First-principles data

- YPtZn₃ (space group Cmcm): r2SCAN meta-GGA bandgap calculated with spin–orbit coupling (SOC) 0.00 eV
- Ac2AsBr2 (space group R-3m): r2SCAN+rVV10 bandgap calculated with spin–orbit coupling (SOC) 0.00 eV